## bare W(110), reaction HfCp(NMe2)3 → C11H22HfN3* + H* (by C-H scission; HfCp(NMe2)3 = (cyclopentadienyl)tris(dimethylamido)hafnium) at a full inhibitor layer of butyltrihydroxysilane (bound by Si(nBu)(OH)3 → SiC4H11O3* + ½ H2; 5.4 per nm²), 1.48 nm² cell
optB88-vdW//r2SCAN+rVV10 results
remark: not checked against measurements; a surface atom is drawn up, over an unknown barrier; from a constrained structure, not a true saddle; its electronic state is in doubt
ΔE‡ relative to the separated reactants: 9.05 eV
activation barrier from the adsorbed state: 9.82 eV
TS energy on the inhibited surface relative to that on the uninhibited surface, each at its best site: 11.57 eV

## clean TiN(100) surface, reaction Ru(cymene)(chd) → Ru(chd)* + cymene* (Ru(cymene)(chd) = (1,3-cyclohexadiene)(p-cymene)ruthenium) at a full inhibitor layer of acetylacetone (enol) (bound by Hacac → C5H7O2* + ½ H2; 3.4 per nm²), lateral cell area: 1.78 nm²
rev-vdW-DF2//r2SCAN+rVV10 results
remark: not checked against measurements; a structure isn't fully relaxed; a surface atom is drawn up, over an unknown barrier; the top may be a constrained point on the way into the layer
ΔE‡ relative to the separated reactants: 7.03 eV
TS energy on the inhibited surface relative to that on the uninhibited surface, each at its best site: 7.01 eV